According to r2SCAN, Mn1 Ni1 P1 in Pnma has a net spin moment of 0.00 μB per atom.
At the AMSET without the carriers' screening of phonons (r2SCAN's bands fitted to HSE06's, with spin-orbit coupling) level, ordered CuIn$_{0.5}$Al$_{0.5}$Te$_2$ in I$\bar{4}$ shows a μ$_h$ (AMSET, 600 K) of 70 cm² V⁻¹ s⁻¹, a maximum p-type power factor at 600 K from AMSET of 24.3 μW/(cm K²), an AMSET-predicted Seebeck coefficient α at n$_h$ = 10¹⁹ cm⁻³ and T = 600 K of 366 μV K⁻¹, a ZT_max (p-type, T = 600 K, κ$_{ph}$ assumed) of 0.85, a hole mobility μ$_h$ at 600 K along the second-highest-mobility axis (AMSET) of 67 cm² V⁻¹ s⁻¹ and an inverse hole lifetime due to polar phonons in the impurity-free crystal at 600 K of 45.2 per ps.
According to r2SCAN, In1 O4 Sb1 in P2/c (no spin) has an atomic volume of 12.1 Å3/atom.
At the PBEsol level, eta-Nb$_3$Ni$_2$Si shows a net spin moment of 0.00 μB per atom.